Calculated properties

When the neutral V(Al) defect in ordered Ga0.25Al0.75N (P-43m) (32-atom cell, from the pure elements) is calculated with PET-OMat-S (machine-learned potential), the formation enthalpy is 9.3 eV. When the neutral V(As) defect (site 1 of 4) in ordered InP0.2As0.8 (Cm) (30-atom cell, from the pure elements) is calculated with r2SCAN (remark: doubtful), the formation enthalpy is 2.9 eV. When a neutral S-on-Se antisite in HgZn3S3Se (P3m1) (32-atom cell, from the pure elements) is calculated with PBEsol, the formation enthalpy is -0.3 eV. When a neutral C vacancy (next to 3 Nb and 3 Ta) in Ta2NbC3 (P-3m1) (24-atom cell, from the pure elements) is calculated with PBEsol, the formation enthalpy is 0.6 eV.